When Si–N bond cleavage by aqueous OH⁻ in the silicon nitride cluster model Si(NHSiH₃)₂F-NHSiH₃ (3 additional explicit H₂O, etchant at 1 mol L⁻¹, associative reaction path) is calculated with ωB97M-V/C-PCM//B3LYP-D4 (remark: this method missed its lab check; in ωB97M-V/SMD it lies below a neighboring minimum, so is no barrier from that side), the relative free energy of the second transition structure (H transfer) at 25 °C, with the sum of the isolated reactants set to zero is 17.9 kJ/mol.
When F⁻-mediated aqueous Si–N bond hydrolysis in the Si(NHSiH₃)₃-NH₂ cluster model of SiN_x (3 additional explicit H₂O, etchant at 1 mol L⁻¹, associative reaction path) is calculated with r2SCAN-D4/SMD//B3LYP-D4 (remark: this method missed its lab check; in ωB97M-V/SMD it lies below a neighboring minimum, so is no barrier from that side), the free energy of the second transition state (Si–N bond breaking) relative to the isolated reactants at 25 °C is 4.8 kJ/mol.
We ran PBE0-D3(BJ)/SMD//B3LYP-D4 on the aqueous cleavage of the Ge-Ge bond of GeH(SiH3)2-GeH3 (a cluster model of SiGe) by water (3 further explicit waters, in pure water, direct path with no adduct) (remark: this method missed its lab check; in ωB97M-V/SMD it lies below a neighboring minimum, so is no barrier from that side) and found that its relative free energy of the second transition structure (H transfer) at 25 °C, with the sum of the isolated reactants set to zero is 156.6 kJ/mol.
When neutral Si–O bond hydrolysis in Si(OH)F₂–OSiH₃ (SiO₂ cluster model) in water (associative pathway in pure water, 3 extra explicit H2O) is calculated with ωB97M-V/C-PCM//B3LYP-D4 (remark: this method missed its lab check; in ωB97M-V/SMD it lies below a neighboring minimum, so is no barrier from that side), the relative free energy of the second transition structure (H transfer) at 25 °C, with the sum of the isolated reactants set to zero is 35.3 kJ/mol.
We ran ωB97M-V/C-PCM//B3LYP-D4 on B–O bond cleavage in B(OH)₂-OB(OH)₂ (a cluster model of B₂O₃) by HF in aqueous solution (3 additional explicit H₂O, etchant at 1 mol L⁻¹, associative reaction path) (remark: this method missed its lab check; in ωB97M-V/SMD it lies below a neighboring minimum, so is no barrier from that side) and found that its relative free energy of the second transition structure (H transfer) at 25 °C, with the sum of the isolated reactants set to zero is 28.6 kJ/mol.
We ran PBE0-D3(BJ)/SMD//B3LYP-D4 on neutral Ge–Si bond hydrolysis in GeH₂(SiH₃)–SiH₃ (SiGe cluster model) in water (3 additional explicit water molecules, pure water, direct pathway without an adduct) (remark: this method missed its lab check; in ωB97M-V/SMD it lies below a neighboring minimum, so is no barrier from that side) and found that its free energy of the second transition state (2 hydrogen transfers) with respect to the isolated reactants at 25 °C is 176.5 kJ/mol.
We ran ωB97M-V/SMD//B3LYP-D4 on the aqueous cleavage of the Si-O bond of SiF3-OSO2OH (a cluster model of SiO2 in sulfuric acid) by HF with H3O⁺ (associative reaction path, 1 M etchant as a preformed complex, 3 added explicit waters) (remark: this method missed its lab check; in ωB97M-V/SMD it lies below a neighboring minimum, so is no barrier from that side) and found that its free energy of the second transition state (Si–O bond breaking) relative to the isolated reactants at 25 °C is -30.4 kJ/mol.
We ran LC-ωPBE-D3(BJ)/SMD//B3LYP-D4 on the aqueous cleavage of the Si-Ge bond of Si(GeH3)(OH)2-GeH3 (a cluster model of SiGe) by water (helped by ethylenediamine) (3 further explicit waters, etchant at 1 mol/L, associative path) (remark: this method missed its lab check; in ωB97M-V/SMD it lies below a neighboring minimum, so is no barrier from that side) and found that its Gibbs free energy ΔG at 25 °C of the second transition state, in which the Si–Ge bond breaks and H is transferred, referenced to infinitely separated reactants is 39.2 kJ/mol.
We ran ωB97M-V/SMD//B3LYP-D4 on the wet-etch step in which HF and H₃O⁺ in water jointly break the Sc-N bond of the ScN cluster model Sc(OH)₂(H₂O)-NHSc(OH)₂(H₂O) (1 M pre-complexed etchant, +3 explicit H2O, new metal-ligand bond forms first) (remark: this method missed its lab check; no saddle was found, so a constrained structure stands in for it; includes the metal's uptake of water; the metal may hold too few waters; forms with a further bridge, which can be much lower, were left out) and found that its free energy of the second transition state (Sc–N bond breaking) relative to the isolated reactants at 25 °C is -118.7 kJ/mol.
When the wet-etch step in which H₃PO₄ and H₃O⁺ in water jointly break the Si-O bond of the SiO₂ cluster model Si(OSiH₃)₃-OH (associative reaction path, 1 M etchant as a preformed complex, 3 added explicit waters) is calculated with LC-ωPBE-D3(BJ)/SMD//B3LYP-D4 (remark: this method missed its lab check; in ωB97M-V/SMD it lies below a neighboring minimum, so is no barrier from that side), the free energy of the second transition state (Si–O bond breaking) relative to the isolated reactants at 25 °C is 46.3 kJ/mol.
When the aqueous cleavage of the Si-Si bond of SiF-Si across the dimer of a nine-atom cage cut from Si(100) and capped with H (a cluster model of silicon) by F⁻ (3 additional explicit H₂O, etchant at 1 mol L⁻¹, associative reaction path) is calculated with PBE0-D3(BJ)/SMD//B3LYP-D4 (remark: this method missed its lab check; no saddle was found, so a constrained structure stands in for it), the Gibbs free energy of TS2 (Si–Si bond cleavage) relative to the separated reactants at 25 °C is 42.9 kJ/mol and the relative Gibbs energy of the third transition state (Si-O bond formation, 25 °C, separated reactants = 0) is 43.7 kJ/mol.
We ran ωB97M-V/SMD//B3LYP-D4 on Si–C bond cleavage by aqueous F⁻ in the low-k organosilicate cluster model SiF₃-CH₃ (1 further explicit water, etchant at 1 mol/L, associative path) (remark: this method missed its lab check; the vibrations don't confirm a saddle; with so few waters the separated reactants lie too high, so the etchant seems too reactive) and found that its ΔG‡(TS2) with respect to the separated reactants for Si–O bond formation at 25 °C is -12.4 kJ/mol.
When the aqueous cleavage of the Si-Si bond of Si(OH)-Si at a corner of a ten-atom cage cut from silicon and capped with H, as on a (111) face (a cluster model of silicon) by HF2⁻ (3 further explicit waters, etchant at 1 mol/L, associative path) is calculated with r2SCAN-D4/SMD//B3LYP-D4 (remark: this method missed its lab check; no saddle was found, so a constrained structure stands in for it), the Gibbs free energy of TS2 (Si–Si cleavage and H transfer) relative to the separated reactants at 25 °C is 62.7 kJ/mol.
When the aqueous cleavage of the Si-Sb bond of SiH2(OH)-SbH2 (a cluster model of antimony-doped silicon) by HF2⁻ (3 additional explicit H₂O, etchant at 1 mol L⁻¹, associative reaction path) is calculated with ωB97M-V/C-PCM//B3LYP-D4 (remark: this method missed its lab check; in ωB97M-V/SMD it lies below a neighboring minimum, so is no barrier from that side), the Gibbs free energy ΔG at 25 °C of the second transition state, in which the Si–Sb bond breaks and H is transferred, referenced to infinitely separated reactants is 15.1 kJ/mol.
When the rupture of the Si–O bond of the HSQ model compound SiH₂(OH)–OSiH₃ by the HF₂⁻ anion in aqueous media (3 additional explicit H₂O, etchant at 1 mol L⁻¹, associative reaction path) is calculated with DLPNO-CCSD(T)/CBS//B3LYP-D4 plus ωB97M-V/SMD solvation (remark: this method missed its lab check; no saddle was found, so a constrained structure stands in for it), the Gibbs free energy ΔG at 25 °C of the second transition state, in which the Si–O bond breaks and H is transferred, referenced to infinitely separated reactants is 42.8 kJ/mol.
We ran r2SCAN-D4/SMD//B3LYP-D4 on Ta–O bond cleavage in TaO(OH)₂-OTaO(OH)₂ (a cluster model of Ta₂O₅) by HCl in aqueous solution (1 M pre-complexed etchant, +3 explicit H2O, new metal-ligand bond forms first) (remark: this method missed its lab check; no saddle was found, so a constrained structure stands in for it; includes the metal's uptake of water; the metal may hold too few waters; forms with a further bridge, which can be much lower, were left out) and found that its free energy of the second transition state (Ta–O bond breaking) relative to the isolated reactants at 25 °C is -47.3 kJ/mol.
When hydrolytic Si–N scission by the acid H₃O⁺(aq) in a Si(NHSiH₃)(NH₂)₂-NH₂ cluster representing silicon nitride (3 additional explicit H₂O, etchant at 1 mol L⁻¹, associative reaction path) is calculated with ωB97M-V/C-PCM//B3LYP-D4 (remark: this method missed its lab check; in ωB97M-V/SMD it lies below a neighboring minimum, so is no barrier from that side), the relative free energy of the second transition structure (H transfer) at 25 °C, with the sum of the isolated reactants set to zero is -13.6 kJ/mol and the Gibbs free energy change at 25 °C from the separated reactants to the third transition state (2 H transfers) is 0.4 kJ/mol.
We ran PBE0-D3(BJ)/SMD//B3LYP-D4 on aqueous germanium–germanium bond oxidation in the GeF₃–GeH₃ cluster model of Ge with HO₂⁻ as the oxidant (3 more waters included explicitly, 1 mol dm⁻³ etchant, oxidation proceeds stepwise) (remark: this method missed its lab check; in ωB97M-V/SMD it lies below a neighboring minimum, so is no barrier from that side) and found that its ΔG‡(TS2) with respect to the separated reactants for Ge–O bond formation at 25 °C is -20.8 kJ/mol and its ΔG(TS4) vs. separated reactants (2 H transfers, 25 °C) is 3.1 kJ/mol.
When Si(OSiH₃)(OH)₂–CH₃ + H₃O⁺(aq) (Si–C acid hydrolysis, low-k OSG cluster model) (extra explicit H2O: 3, etchant: 1 mol/L, mechanism: dissociative) is calculated with r2SCAN-D4/SMD//B3LYP-D4 (remark: this method missed its lab check; no saddle was found, so a constrained structure stands in for it; in ωB97M-V/SMD it lies below a neighboring minimum, so is no barrier from that side; probably too high, as the hydronium must stay beside the bond), the Gibbs free energy ΔG at 25 °C of the second transition state, in which the Si–O bond forms and hydrogen is transferred, referenced to infinitely separated reactants is 147.3 kJ/mol.
We ran LC-ωPBE-D3(BJ)/SMD//B3LYP-D4 on the aqueous cleavage of the Si-N bond of SiF3-N(SiH3)2 (a cluster model of silicon nitride) by water (helped by H3PO4) (3 further explicit waters, etchant at 1 mol/L, associative path) (remark: this method missed its lab check; in ωB97M-V/SMD it lies below a neighboring minimum, so is no barrier from that side) and found that its free energy of the second transition state (2 hydrogen transfers) with respect to the isolated reactants at 25 °C is 19.6 kJ/mol.
We ran r2SCAN-D4/SMD//B3LYP-D4 on the Si(SiH₃)₃–Br + HF reaction in water (Si–Br cleavage, cluster model of Si following a halogen etch) (1 further explicit water, etchant at 1 mol/L, associative path) (remark: this method missed its lab check; no saddle was found, so a constrained structure stands in for it) and found that its free energy of the second transition state (Si–Br bond breaking) relative to the isolated reactants at 25 °C is 87.6 kJ/mol.
When the oxidative attack of H₂O₂ on the Ge–Si bond of the GeH(SiH₃)F–SiH₃ cluster model of SiGe in water (3 more waters included explicitly, 1 mol dm⁻³ etchant, oxidation proceeds stepwise) is calculated with ωB97M-V/SMD//B3LYP-D4 (remark: this method missed its lab check; no saddle was found, so a constrained structure stands in for it), the free energy of the second transition state (Ge–Si bond breaking) relative to the isolated reactants at 25 °C is 87.8 kJ/mol.
When the aqueous hydrolysis of the germanium model compound GeF₃-GeH₃ at the Ge-Ge bond (associative pathway in pure water, 3 extra explicit H2O) is calculated with ωB97M-V/C-PCM//B3LYP-D4 (remark: this method missed its lab check; in ωB97M-V/SMD it lies below a neighboring minimum, so is no barrier from that side), the ΔG‡(TS2) with respect to the separated reactants for Ge–O bond formation at 25 °C is 16.8 kJ/mol.
When Si-Si scission by NH₂O⁻(aq) (Si model cluster: SiH(SiH₃)₂-SiH₃) (3 additional explicit H₂O, etchant at 1 mol L⁻¹, associative reaction path) is calculated with LC-ωPBE-D3(BJ)/SMD//B3LYP-D4 (remark: this method missed its lab check; no saddle was found, so a constrained structure stands in for it), the Gibbs free energy of TS2 (Si–Si bond cleavage) relative to the separated reactants at 25 °C is 75.2 kJ/mol.